Simulation summary

## lithium hexafluorostannate in No. 136, (110) surface, F (out of 3 F) termination above 2 F (out of 3 F) and Li4Sn2F6
r²SCAN results
occupied surface-state level above the bulk VBM: 0.65 eV
scalar surface stress ½ Tr f (positive if tensile): 0.3 N/m

## Na2Mn(NH2)4 in No. 14, (100) surface, 2 H termination above a half layer of H, a half layer of N, N, a half layer of H and NaMn
r²SCAN results
occupied surface-state level above the bulk VBM: 0.44 eV
scalar surface stress ½ Tr f (positive if tensile): 0.1 N/m

## Al2GeO5 in No. 58, (121) surface, Al (out of AlO) termination above 2 O (out of Al2Ge2O7), Al, O, Al2Ge2O5 (out of Al2Ge2O7), O (out of AlO) and O
r²SCAN results
occupied surface-state level above the bulk VBM: 0.90 eV
surface LUMO depth below the bulk conduction band minimum: 0.13 eV
scalar surface stress ½ Tr f (positive if tensile): -0.1 N/m

## Sr2ScNbO6 in P21/c, (010) surface, ending in 2 O over Sr2ScNbO2
r²SCAN results
occupied surface-state level above the bulk VBM: 0.46 eV
scalar surface stress ½ Tr f (positive if tensile): 0.9 N/m

## ordered Ba0.8Ca0.2S in No. 166, (10-17) surface, a half layer of Ca termination above S
r²SCAN+rVV10 results
occupied surface-state level above the bulk VBM: 0.17 eV
scalar surface stress ½ Tr f (positive if tensile): 0.1 N/m

## CuAuF4 in P-1, (011) surface, ending in half a plane of Cu over F
r²SCAN results
occupied surface-state level above the bulk VBM: 0.52 eV
surface LUMO depth below the bulk conduction band minimum: 0.12 eV
scalar surface stress ½ Tr f (positive if tensile): 0.3 N/m

## Ca3PI3 in No. 214, (110) surface, a half layer of Ca2I4 termination above PI3
r²SCAN+rVV10 results
occupied surface-state level above the bulk VBM: 0.22 eV
scalar surface stress ½ Tr f (positive if tensile): 0.0 N/m

## scheelite zirconium orthogermanate, (001) surface, 2 O termination above ZrGe
r²SCAN results
occupied surface-state level above the bulk VBM: 0.11 eV
scalar surface stress ½ Tr f (positive if tensile): 3.4 N/m

## CsFeBP3O11 in No. 62, (001) surface, 2 O termination above O
r²SCAN+U results
occupied surface-state level above the bulk VBM: 0.77 eV
surface LUMO depth below the bulk conduction band minimum: 0.13 eV
scalar surface stress ½ Tr f (positive if tensile): 2.1 N/m

## dicalcium diborate in No. 14, (10-3) surface, O (out of CaBO4) termination above CaBO, CaBO3 (out of CaBO4) and CaBO4
r²SCAN results
occupied surface-state level above the bulk VBM: 0.29 eV
surface LUMO depth below the bulk conduction band minimum: 0.40 eV
scalar surface stress ½ Tr f (positive if tensile): 0.3 N/m